| formula | case | method | remark | result |
|---|---|---|---|---|
| slab model of the tetragonal HfO₂ (001) surface (P42/nmc, free-standing, 6 cation layers) | indexed with a = 3.6 Å, b = 3.6 Å, c = 5.2 Å, slab cell relaxed in plane, per-area values normalized to the as-cut area, no adsorbates | one-shot HSE06 on r2SCAN+rVV10 orbitals and geometries | not checked against measurements; the film left that phase as it relaxed, and what it became depends on the search | surface excess energy per unit area relative to the parent crystal, averaged over both sides 0.778 J/m2; excess energy over the monoclinic bulk crystal (space group P21/c) 361.3 meV per cation |
| substrate-free ZrO₂ film with a thickness of 8 cation layers, cut parallel to the (101) plane of the polar Pca21 crystal | polar direction [001], 1×2 periodicity, adsorbed F⁻ (positive face) and F substituting for lattice O (negative face), each at 1 per 74 Å² cell | r2SCAN+rVV10 | not checked against measurements; includes the effect of the field from its faces' net charge | area-normalized excess energy ΔE/2A (average of both faces, relative to the crystal and free HF and H₂O at 0 K) 1.612 J/m2; energy with respect to the bulk monoclinic (P21/c) phase and isolated HF and H₂O molecules at 0 K 501.1 meV per cation; energy change ΔE on adding charges to the faces of the bare film by uptake of HF and loss of H₂O (per pair, negative when favoured) -4.918 eV |
| slab model of the tetragonal Hf₀.₅Zr₀.₅O₂ (001) surface (P42/nmc, free-standing, 6 cation layers) | indexed on a 3.6 × 3.6 × 5.2 Å cell, Hf and Zr in alternate planes, with 1 × (3 O replaced by 2 N) on each face per 26 Å² cell | LDA on r2SCAN+rVV10 geometries | not checked against measurements; the film left that phase as it relaxed, and what it became depends on the search | area-normalized excess energy ΔE/2A (average of both faces, relative to the crystal and free NH₃ and H₂O at 0 K) 4.869 J/m2; energy with respect to the bulk monoclinic (P21/c) phase and isolated NH₃ and H₂O molecules at 0 K 1382.8 meV per cation; energy to replace 3 O of the bare film with 2 N, using NH₃ and producing H₂O (negative if favored) 5.063 eV; absolute electrostatic potential energy difference between the vacuum regions on either side of the slab 0.00 eV |